Computed values

NaCu5V2S8 [P-42m, No. 111] by DFT-r2SCAN => ρ_calc 3.29 g/cm³, energy relative to competing phases 8 meV per atom, cohesive energy Ec 4.14 eV atom⁻¹
Hf2CTe [P6_3/mmc, No. 194] by DFT-r2SCAN => ρ_calc 11.74 g/cm³, energy relative to competing phases 23 meV per atom, cohesive energy Ec 6.59 eV atom⁻¹, DOS at EF 0.18 per eV per atom
Nb2O3F3 [Cm, No. 8] by r2SCAN+rVV10 => ρ_calc 3.77 g/cm³, energy relative to competing phases 125 meV per atom, cohesive energy Ec 6.12 eV atom⁻¹
Cs4MgZn5Te8 [I222] by DFT-r2SCAN => ρ_calc 4.91 g/cm³, energy relative to competing phases 3 meV per atom, cohesive energy Ec 2.59 eV atom⁻¹
Zn2SnSeSCl4 [Pcca] by r2SCAN+rVV10 => ρ_calc 3.68 g/cm³, energy relative to competing phases 38 meV per atom, cohesive energy Ec 3.06 eV atom⁻¹
CdAs2Cl2 [R-3m, No. 166] by r2SCAN+D4 => ρ_calc 4.31 g/cm³, energy relative to competing phases 28 meV per atom
Ir8Si5 [Pm-3m, No. 221] by DFT-r2SCAN => ρ_calc 15.18 g/cm³, cohesive energy Ec 6.81 eV atom⁻¹, DOS at EF 0.281 per eV per atom
beryllium sulfide [P6_3mc, No. 186] by DFT-r2SCAN => ρ_calc 2.35 g/cm³, energy relative to competing phases -1222 meV per atom, cohesive energy Ec 4.59 eV atom⁻¹ [measured: BeS (F-43m): cohesive energy 199.7 kcal/mol; BeS (ZnS type, F-43m): density 2.36 g/cm³]
Cu2MgO4 [I4_1/amd, No. 141] by r2SCAN+U => ρ_calc 4.57 g/cm³, energy relative to competing phases 102 meV per atom
MgBe4Te4S [P3m1, No. 156] by r2SCAN+rVV10 => ρ_calc 4.44 g/cm³, energy relative to competing phases 33 meV per atom, cohesive energy Ec 3.74 eV atom⁻¹
IrV7O16 [Imm2, No. 44] by DFT-r2SCAN => ρ_calc 5.54 g/cm³, cohesive energy Ec 5.97 eV atom⁻¹
Ruddlesden-Popper barium orthostannate by DFT-r2SCAN => ρ_calc 6.60 g/cm³, energy relative to competing phases -30 meV per atom, cohesive energy Ec 5.28 eV atom⁻¹ [measured: Ba2SnO4 (I4/mmm): density 6.4 g/cm³ (nanostructure, experimental, nanocrystalline powder, hydrostatic in toluene)]